Simulation summary

Within DFT (r2SCAN), InPtTa6 [Pm-3] is found to have a density of states at the Fermi level with spin-orbit coupling of 1.11 per eV per atom.
Within r2SCAN+rVV10, Ba3TeSe2 [Immm] is found to have a calculated minimum vertical band gap in the presence of SOC of 2.12 eV.
Within r2SCAN shifted to the HSE06 gap, Sn3TiCa4Si4O20 [P-1] is found to have a long-wavelength refractive index of 1.78, a clamped-ion dielectric permittivity ε(∞) of 3.16, a n(589 nm) of 1.80, a long-wavelength Δn of 0.053, a birefringence at 589 nm of 0.057 and a νd of 47.
Within r2SCAN+rVV10, NpCsTe2Cl [P21/m] is found to have a formation energy relative to the convex hull of 116 meV per atom, a crystal binding energy relative to isolated atoms of 3.95 eV per atom, a density of 5.61 g/cm^3 and a spin-orbit-corrected formation energy per atom of -1.535 eV per atom.
Within r2SCAN shifted to the HSE06 gap+SOC, ZnMgPbF6 [P-31c] is found to have a long-wavelength refractive index of 1.59, a clamped-ion dielectric permittivity ε(∞) of 2.52, a n(589 nm) of 1.61, a long-wavelength Δn of 0.008, a birefringence at 589 nm of 0.008 and a νd of 42.
Within DFT (r2SCAN), Ga2ZnIr2TiLi2 [P-4m2] is found to have a wavelength of the dip in reflectivity of 690 nm and a reflectivity at the bottom of the spectral dip of 42 %.
MnCr3 [P4/mmm] was studied in DFT (r2SCAN), where its magnetization M equals 0.23 μB per atom.
Within r2SCAN+SOC, Pb3Te2S [Immm] is found to have a magnitude of the valence-band spin splitting of 0.00 meV, a spin-splitting coefficient αVB of 0.00 eV Å, a conduction-band spin splitting Δc of 0.00 meV and a conduction-band spin-splitting coefficient α of 0.00 eV Å.
Within DFT (r2SCAN), MgRh4Zn8 [I4/mmm] is found to have a ΔEf of -0.36 eV per atom.
Within DFT (r2SCAN), Au5MgTe [P4/mmm] is found to have an optical reflectivity R at 450 nm of 57 %, an optical reflectivity R at 550 nm of 61 %, an optical reflectivity R at 633 nm of 64 % and an optical reflectivity R at 650 nm of 66 %.
InNaRbI6 [P1] was studied in r2SCAN+rVV10, where its rubidium 4p occupation number per atom equals 6.0, its centre of gravity of the occupied Rb 4p states with respect to the Fermi energy equals -11.32 eV, its indium 5s occupation number per atom equals 1.1, its centre of gravity of the occupied In 5s states with respect to the Fermi energy equals -7.25 eV, its indium 5p occupation number per atom equals 1.7 and its iodine 5p occupation number per atom equals 5.3.
Within DFT (r2SCAN), Tb3Ni7B2 [P63/mmc] is found to have a bulk resistivity times mean free path along the axis where the product is largest of 21.8 ×10⁻¹⁶ Ω m².
Within hybrid DFT (HSE06), La2PbS4 [I-42d] is found to have a calculated Eg of 2.78 eV.
Within DFT (r2SCAN), AlGaFe2Mn2W2 [P-4m2] is found to have an average manganese spin moment with its induced spin polarisation included of 1.79 Bohr magnetons and an average iron spin moment with its induced spin polarisation included of 1.93 Bohr magnetons.
Within DFT (r2SCAN), In5La6Ge [Cmmm] is found to have an interband imaginary permittivity ε″ at 0.5 eV of 56, an interband imaginary permittivity ε″ at 0.75 eV of 52, an interband imaginary permittivity ε″ at 1 eV of 31, an interband imaginary permittivity ε″ at 1.25 eV of 24, an interband imaginary permittivity ε″ at 1.5 eV of 24 and an interband imaginary permittivity ε″ at 2 eV of 24.
CuNi9Nb2 [P4/mmm] was studied in DFT (r2SCAN), where its calculated Eg equals 0.00 eV.
Within r2SCAN+rVV10, InGeF3 [P21] is found to have a valence band DOS mass of 2.2 m_e, an effective DOS Nv (T = 300 K) of 8.4e+19 cm^-3 and an energy spacing of the two uppermost valence bands of 0.60 eV.
Within r2SCAN+rVV10, RuSe2 [C2/m] is found to have a mean Bader effective charge QB of Ru of 0.48 e and a mean Bader effective charge QB of Se of -0.24 e.
GaZn3Ag12 [P4/mmm] was studied in DFT (r2SCAN), where its gallium 4p occupation number per atom equals 2.6 and its centre of gravity of the occupied Ga 4p states with respect to the Fermi energy equals -3.35 eV.
Hf3Ti2Ga3 [P63/mcm] was studied in DFT (r2SCAN), where its bulk resistivity times mean free path along the axis where the product is largest equals 33.8 ×10⁻¹⁶ Ω m² and its spin polarisation of the current equals -15 %.
PtCsO2 [Cmcm] was studied in r2SCAN+rVV10, where its electron DOS effective mass equals 22 m_e, its electron effective density of states (Nc) at 300 K equals 2.6e+21 cm^-3, its separation between the lowest conduction band and the next one of the same spin equals 0.00 eV, its effective mass of holes equals 1.7 m_e, its valence band DOS mass equals 12 m_e and its effective DOS Nv (T = 300 K) equals 1.1e+21 cm^-3.
LiBiSe2 [R-3m] was studied in r2SCAN shifted to the HSE06 gap+SOC, where its ordinary-ray index of refraction at a wavelength of 589 nm equals 4.38 and its refractive index at 589 nm for light polarized along c equals 4.30.
CsK2AgCl4 [Cmcm] was studied in r2SCAN+rVV10 shifted to the HSE06 gap, where its n (E ∥ a, λ = 589 nm) equals 1.66, its refractive index nb at 589 nm equals 1.65 and its refractive index at 589 nm for light polarized along c equals 1.64.
GaCu5Zr6 [Immm] was studied in DFT (r2SCAN), where its average Bader volume of Zr equals 15.9 Å^3, its average Bader volume of Cu equals 18.9 Å^3 and its average Bader volume of Ga equals 21.6 Å^3.